Simulation summary

We ran DD-PBE0 + transition-state theory with r²SCAN prefactors on V_O defect in amorphous In-Zn oxide, In/Zn = 1/1 (162-atom supercell, sample 1) (remark: a learned potential made the glass; not checked against measurements; corrected for the glass's own relaxation) and found that its Arrhenius Ea of defect diffusivity D, charge +2, 100–400 °C is 1.09 eV and its lg(D0 / cm² s⁻¹), charge state +2, Arrhenius fit over 100–400 °C is -1.6.
When missing oxygen atom in amorphous In-Ga-Zn oxide with In, Ga and Zn in the atomic ratio 1:1:4 (156-atom supercell, sample 5) is calculated with r²SCAN + transition-state theory (remark: a learned potential made the glass; not checked against measurements; corrected for the glass's own relaxation), the Arrhenius Ea of defect diffusivity D, charge +2, 100–400 °C is 1.23 eV and the lg(D0 / cm² s⁻¹), charge state +2, Arrhenius fit over 100–400 °C is -1.8.